First-principles data

[r2SCAN+rVV10] bare Rh(111), C atom (in CH; bonded to H, and to 3 Rh of the surface) of reacted CH2 (split into CH (on Rh) and H (on Rh)), coverage 1.01 per nm² (remark: other products may be lower): d_C-H = 1.10 Å, minimum C–Rh bond distance to the substrate = 1.95 Å, longest adsorbate–surface C–Rh bond = 1.97 Å, height relative to the topmost heavy atom of the surface before adsorption = 1.2 Å